SrHgO2 (R-3m, No. 166); r2SCAN meta-GGA; decomposition energy ΔE_d (compound minus competing phases): -161 meV/atom
Ge2O3Cl2 (R-3); r2SCAN+D4; enthalpy of formation: -1.5 eV per atom
NaAlSe2 (I4/mcm); HSE06 hybrid DFT; computed band gap E_g: 3.2 eV
YTiSb (I4/mmm, No. 139); GGA-PBE; atomic volume: 23 Å3/atom